Simulation summary

r²SCAN run on GeAs4O12 (101) (Pbcn, #60) finished: E_surf = 0.57 J/m²
Eliashberg theory (on r2SCAN's linear response, with PBEsol's spin-orbit correction) run on SnAu2Sr2 (Immm, #71) finished: γ (r2SCAN, with SOC correction if any) = 3.98 mJ/(mol K²), anisotropic Eliashberg Tc (r2SCAN, with any spin-orbit correction) = 0.0 K, λe-ph = 0.34, Tc (isotropic Migdal–Eliashberg) = 0.0 K, electron–phonon coupling constant times mean square phonon energy (r2SCAN, including any spin–orbit correction) = 31 meV², logarithmic moment ω_log of the Eliashberg spectral function at the r2SCAN level, after any spin-orbit correction = 8.0 meV
Boltzmann equation in r2SCAN run on B4 MgSe, temperature: 300, grain: 1 finished: r2SCAN BTE lattice thermal conductivity at 300 K, averaged over x, y and z = 24.83 W/m-K, κ_lat along the lowest-conductivity axis (T = 300 K, BTE, r²SCAN) = 23.52 W/m-K, κph anisotropy ratio (max/min, 300 K, r2SCAN-BTE) = 1.17, average relative linewidth ⟨Γ/ω⟩ at 300 K from the r2SCAN phonon Boltzmann equation = 0.73 %, fractional contribution of intermode tunnelling to κph at T = 300 K from the phonon Boltzmann equation in r2SCAN = 0.15 %, isotropically averaged lattice contribution to the thermal conductivity at 300 K for a crystallite size of 1 nm (Boltzmann equation, r2SCAN functional) = 0.585 W/m-K
r2SCAN+rVV10 run on Cs2AgSbBr6 double perovskite (Fm-3m) finished: modulus of rigidity = 12 GPa, Young's modulus = 31 GPa
Ziman's formula (on r2SCAN's electron-phonon coupling, with PBEsol's spin-orbit correction) run on SnAuK (C2/m, #12) finished: r2SCAN phonon-limited temperature coefficient of resistivity α at 300 K with any correction for spin-orbit coupling = 0.340 % per K
r2SCAN+rVV10 run on CdGa4Sb4Se (Imm2) finished: atomic volume = 28.4 Å³/atom
r²SCAN run on HfCu4Se4 (I-42m, #121) finished: ΔEf = -0.58 eV/atom
r²SCAN run on scheelite-type LuLiF4 (112) finished: E_surf = 0.65 J/m²
r²SCAN run on ZnMgSi2P4 (I-4, #82) finished: density ρ = 2.82 g/cm^3, ΔE vs. competing phases = 16 meV per atom, E_coh = 3.71 eV/atom
r²SCAN run on ordered In0.5Ga0.5O (Ima2, #46) finished: ΔEf = -1.54 eV/atom
isotropic Eliashberg theory in r2SCAN run on Ho2Rh6B (Fm-3m) finished: isotropic Eliashberg Tc (r2SCAN, SOC-corrected where applicable) = 0.0 K
r²SCAN run on AlNdTeO6 (P-31c, #163) finished: ΔEf = -2.56 eV/atom